Simulation summary

r²SCAN+rVV10 predicts that the reaction Ga(C2H5)3(g) → Ga(C2H5)2* + C2H5* (dissociative adsorption; Ga(C2H5)2 goes to the Ge rest atom and C2H5 to the Ge adatom) at an adatom and the nearest rest atom (bare Ge and bare Ge) on 2×2 adatom structure of clean Ge(111) (1.66 nm² supercell) has a d(Ga–Ge) at the TS (bond formed) of 2.57 Å, a d(C–Ge) at the TS (bond formed) of 2.49 Å, a TS bond length of the Ga–C bond that is cleaved of 2.19 Å and a lower bound on the magnitude of the imaginary frequency at the transition state of 307 cm^-1.